Simulation summary

CHCOH* dissociation to CCOH* + H* at the (100) surface of iridium; harmonic transition-state theory on r²SCAN+rVV10//rev-vdW-DF2 (remark: the same calculation in rev-vdW-DF2 missed its lab check on barriers); 200 °C forward rate constant, log10(k/s⁻¹) 2.7; 300 °C forward rate constant, log10(k/s⁻¹) 4.6; 400 °C forward rate constant, log10(k/s⁻¹) 5.9; log₁₀(k_−1/s⁻¹), reverse step, per site with θ = 1 for each reacting adsorbate, T = 300 °C 5.9; reactive sticking coefficient at 300 °C (log10) 0.0
decomposition of surface-bound MoO2I2 to surface-bound MoO2I and I on Mo(321) with 16.2 coadsorbed B atoms per nm², supercell area of 1.11 nm²; harmonic transition-state theory on r²SCAN+rVV10//rev-vdW-DF2 (remark: the same calculation in rev-vdW-DF2 missed its lab check on clean surfaces' barriers; it may split as it lands; the search may have missed a lower arrangement of the layer; no saddle was found on the path; may be too fast, as any rise to the separated fragments isn't counted); 200 °C forward rate constant, log10(k/s⁻¹) 11.1; 300 °C forward rate constant, log10(k/s⁻¹) 11.6; 400 °C forward rate constant, log10(k/s⁻¹) 12.0